Computed values

| formula | space group | system | functional | δIS (Sb, rel. to InSb) [mm/s] | antimony nuclear quadrupole coupling e²Qq [mm/s] | Sb-site Vzz [×10²¹ V/m²] | (Vxx − Vyy)/Vzz at the Sb site |
|---|---|---|---|---|---|---|---|
| Hf2NiSb | P21/m | 121Sb nuclear gamma resonance (NGR) spectrum | DFT (r2SCAN) | 2.43 | 0.56 | -1.27 | 0.11 |